Simulation summary

Formula  Space group  System  Method  Remark  Result
Sc2NaInSe4  P2/m  -  PET-MAD-S 1.6 (machine-learned potential)  -  volume 24.4 Å³ per atom
Ag4In3Sb  Cmmm  -  PET-OMat-S (machine-learned potential)  -  volume 23.7 Å³ per atom
SbTeSe3  P2_1/m  pressurized to 1.5 GPa  r2SCAN+D4  doubtful: the cell's symmetry or starting geometry may have kept it from a lower structure  density of states within about 0.2 eV of the Fermi level 0.363 states/eV per atom
Cr3Si-type V3Pt  -  pressurized to 3 GPa  revTPSS  -  density of states within about 0.2 eV of the Fermi level 1.420 states/eV per atom